CaNi4Si6 (space group I-42m) by MACE-MPA-0 (machine-learned potential) -> energy of formation -0.40 eV per atom
Ba2Ir3O9 (space group I23) by SevenNet-0 (machine-learned potential) -> energy of formation -1.46 eV per atom